When an O atom (bonded to 2 In and 1 Zn; 2.04 Å from the defect) at an O vacancy holding two H (charge +2; as one H on metal and a hydroxyl; the missing O was bonded to 4 In; nearest metals In at 2.1 Å, In at 2.2 Å, In at 2.7 Å, In at 3.1 Å and In at 3.5 Å) in amorphous oxide of In and Zn in the atomic ratio 2:1 is calculated with HSE06 on r2SCAN geometries (remark: such values missed their lab check; a learned potential made the glass; the sign means little, as η is near 1), the ¹⁷O NMR quadrupolar coupling parameter C_Q is 4.63 MHz.